Simulation summary

Cs2AgCoI4Cl2 (C2/m)
functional: rSCAN
remark: doubtful: it includes the strain energy of another functional's geometry
ΔE_mix vs. P-3m1 Cs2AgCoCl6 and P-3m1 Cs2AgCoI6: 1.743 meV per atom